## CH<sub>3</sub>CH<sub>2</sub>CCH* → CH<sub>3</sub>CH<sub>2</sub>CC* + H* on Co/Si-terminated CoSi<sub>2</sub>(110)
harmonic transition-state theory on optB88-vdW//rev-vdW-DF2 results
remark: the same calculation in rev-vdW-DF2 missed its lab check on barriers
200 °C forward rate constant, log10(k/s⁻¹): -4.3
300 °C forward rate constant, log10(k/s⁻¹): -1.2
400 °C forward rate constant, log10(k/s⁻¹): 1.0
300 °C reverse rate constant per site at unit coverages, log10(k/s⁻¹): 5.7
common logarithm of the reaction probability per molecule striking the surface from the gas at 300 °C: 0.0

## 2H-AlN, Y substitutional on Al complexed with interstitial H, charge state -1
r2SCAN meta-GGA results
remark: such values missed their lab check
N 1s XPS binding energy shift from the pristine host (initial-state approximation, one atom 4.1 Å away from the defect center): -0.64 eV

## bare β-Si3N4(10-10), surface N atom (bonded to 3 Si; 2.0 Å below the adsorbate-free surface's top heavy atom) beside reacted acetic acid (split into C2H3O2 (on Si) and H (on N)), coverage 0.76 per nm²
PBEsol ΔSCF on r2SCAN+rVV10 geometries results
remark: its lab check passed, but had no case like this; other products may be lower
N 1s core ionization energy (relative to the vacuum level of the surface with no adsorbate, calibrated using one experimental peak): 403.27 eV
ΔE<sub>B</sub>(N 1s) relative to the substrate line: -0.39 eV

## Q³ α-cristobalite SiO<sub>2</sub>(101) surface (4.9 SiOH nm⁻²), band of the skeletal bend at CH bonded to two C and Ru (2 modes per cell) at the reacting site after the step O-H* + RuCpEt(CO)2 → O-Ru(C5H5)(CO)2* + C2H6, lateral cell size 1.6 nm²
r2SCAN+rVV10 results
remark: not checked against measurements; the product may have lower forms
infrared intensity I<sub>⊥</sub> (per cell, field perpendicular to the surface plane): 8.1 km/mol